DFT-LDA predicts that HgInSbSe (#160) has a ΔH_f of -0.17 eV atom⁻¹.

mBEEF gives TiVC (#122) (remark: doubtful: it includes the strain energy of another functional's geometry) a ΔH_f of -0.59 eV atom⁻¹.

HSE gives InGa₅AlSb₇ (#160) a ΔH_f of -0.24 eV atom⁻¹.

r²SCAN+SOC predicts that TiMoGe₄ (#22) has a ΔH_f of -0.21 eV atom⁻¹.

r²SCAN+rVV10 gives Sn2Se3S (C2) (remark: doubtful: it relaxed to a cell whose proportions differ from the given one's by over 8%) a ΔH_f of -0.40 eV atom⁻¹.

GGA-PBEsol predicts that W5Nb3 (Pm) has a ΔH_f of 0.12 eV atom⁻¹.

PBEsol+D4 predicts that BaLaNO (#160) has a ΔH_f of -2.03 eV atom⁻¹.

r²SCAN predicts that barium molybdate(VI) (BaMoO₄) (#141) has a ΔH_f of -2.77 eV atom⁻¹. In the lab, BaMoO4 (tetragonal, I41/a) shows a formation enthalpy of -1538 kJ/mol, or -2.657 eV/atom.

PET-MAD-S 1.6 (machine-learned potential) gives CaZnSi (#12) a ΔH_f of -0.48 eV atom⁻¹.

r²SCAN+D3(BJ) predicts that silicon monophosphide (SiP) (#160) has a ΔH_f of -0.17 eV atom⁻¹. Experiment gives SiP (Cmc21) a formation enthalpy of -61.9 kJ/mol (298 K).

r²SCAN gives NbW₂Mo₂C₅ (#156) a ΔH_f of -0.23 eV atom⁻¹.

r²SCAN gives HgYOSe (#5) (remark: doubtful) a ΔH_f of -2.17 eV atom⁻¹.